Task: estimate the the RPA on a second structure type (on r²SCAN's orbitals) result for fluorite-type PtGa2 (Fm-3m).
Answer: relative energy of the rutile form by the RPA 193 meV per atom and absolute RPA energy difference from the rutile form 193 meV per atom

Task: estimate the HSE06 result for CdK<sub>6</sub>F<sub>8</sub> (No. 225).
Answer: calculated least direct gap 6.85 eV

As measured, HIO3 (P212121) has a formation enthalpy of -230.1 kJ/mol (single crystal, 298 K).
Task: estimate the r2SCAN result for HIO<sub>3</sub> (No. 19).
Answer: energy of formation -0.47 eV/atom

Task: estimate the r2SCAN result for a (20-25)-oriented Fe<sub>7</sub>Mn<sub>6</sub> surface (No. 166).
Answer: work function 4.04 eV

Task: estimate the the RPA on formation and cohesion (on r²SCAN's orbitals) result for AlMnZr (No. 38) (remark: from hcp Zr and α-Mn).
Answer: formation energy by the RPA -0.363 eV per atom

Task: estimate the HSE06 result for SnEuI<sub>4</sub> (No. 10).
Answer: calculated band gap 2.55 eV

Task: estimate the r2SCAN result for a (012)-oriented NiNbGe surface (No. 62) (no spin).
Answer: work function 4.40 eV

Q: What does the RPA on a reaction (on r²SCAN's orbitals) give for FeSr<sub>2</sub>H<sub>6</sub> (No. 225)?
A: The energy to give off H2 by the RPA is 0.95 eV per molecule.